Calculated properties

Task: estimate the SevenNet-l3i5 (machine-learned potential) result for Ga$_6$Ti$_{10}$C (P$\bar{3}$1m).
Answer: formation energy -0.55 eV/atom

Q: What does TM give for Mn$_5$Te$_6$ (R$\bar{3}$) (remark: doubtful: it includes the strain energy of another functional's geometry)?
A: The formation energy is -0.19 eV/atom.

Task: estimate the PET-OMat-S (machine-learned potential) result for HfIr2Zn (Fm-3m).
Answer: formation energy -0.73 eV/atom

Task: estimate the MS-PBEl result for Nb5TaGe4 (P4/m) (remark: doubtful: it includes the strain energy of another functional's geometry).
Answer: formation energy -0.49 eV/atom

Q: What does GGA-PBEsol give for AlY (Pm-3m)?
A: The formation energy is -0.44 eV/atom.

Task: estimate the N12 result for Ru$_2$PO$_5$ (I4$_1$/amd) (remark: doubtful: it includes the strain energy of another functional's geometry).
Answer: formation energy -1.27 eV/atom

Q: What does r2SCAN meta-GGA give for Y3CuZnAg (I4/mmm)?
A: The formation energy is -0.32 eV/atom.

Q: What does GGA-PBEsol give for GaAlTi$_6$C (F$\bar{4}$3m)?
A: The formation energy is -0.47 eV/atom.

Task: estimate the HSE06 hybrid DFT result for AlTi$_6$As$_2$ (P$\bar{6}$2m).
Answer: formation energy -0.74 eV/atom

Task: estimate the r2SCAN meta-GGA result for MoTi$_4$HfN$_6$ (C2/m).
Answer: formation energy -1.66 eV/atom

Task: estimate the r2SCAN meta-GGA result for TiPdCuIn (F-43m).
Answer: formation energy -0.41 eV/atom

Q: What does SevenNet-0 (machine-learned potential) give for Sc4RhPd2Ag (R-3m)?
A: The formation energy is -0.79 eV/atom.

Task: estimate the HSE06 hybrid DFT result for Zr$_4$CN$_3$ (P4/mmm) (remark: doubtful: it includes the strain energy of another functional's geometry).
Answer: formation energy -1.67 eV/atom

Q: What does SCAN+rVV10 give for monoclinic ordered Al0.5In0.25Ga0.25Se0.5S0.5 (Cm)?
A: The formation energy is -0.76 eV/atom.

Q: What does r2SCAN meta-GGA give for Pt$_2$GeBi (Pbcm)?
A: The formation energy is -0.34 eV/atom.

Q: What does SevenNet-0 (machine-learned potential) give for TaCaSrBaO$_6$ (Cm)?
A: The formation energy is -2.85 eV/atom.

Task: estimate the mBEEF result for SrCu3 (R-3m).
Answer: formation energy -0.11 eV/atom

Q: What does MACE-MPA-0 (machine-learned potential) give for CsKNaI3 (C2/m)?
A: The formation energy is -1.54 eV/atom.

Q: What does OFR2 give for Au$_8$Sb (I4/mmm) (remark: doubtful: it includes the strain energy of another functional's geometry)?
A: The formation energy is 0.05 eV/atom.

Task: estimate the HSE06+D3(BJ) result for PtSnVS$_6$ (Cm) (remark: doubtful: it includes the strain energy of another functional's geometry).
Answer: formation energy -0.66 eV/atom

Q: What does MACE-MPA-0 (machine-learned potential) give for Sc$_2$Zr$_6$Si (Immm)?
A: The formation energy is -0.13 eV/atom.

Q: What does vdW-DF2 give for Mg4SnTe4Se (Cm) (remark: doubtful: it includes the strain energy of another functional's geometry)?
A: The formation energy is -0.88 eV/atom.

Q: What does HSE06 hybrid DFT give for Ga$_5$Cu$_2$Ba (Immm) (remark: doubtful: it includes the strain energy of another functional's geometry)?
A: The formation energy is -0.30 eV/atom.

Q: What does r2SCAN+SOC give for HfPt3Pd4 (Immm) (remark: doubtful: it includes the strain energy of another functional's geometry)?
A: The formation energy is -0.57 eV/atom.